Within HSE06, Ag2IrF7 (space group C2/c) is found to have a computed E$_{g}$ (direct) of 2.57 eV, a computed electronic band gap E$_{g}$ with SOC included of 2.56 eV and a computed minimum direct band gap with spin-orbit coupling of 2.59 eV.
Within HSE06, C$_{4}$H$_{4}$Cl$_{6}$Ga$_{2}$N$_{2}$ (space group P2$_{1}$/c, No. 14) is found to have a computed E$_{g}$ (direct) of 4.09 eV and a computed electronic band gap E$_{g}$ with SOC included of 4.04 eV.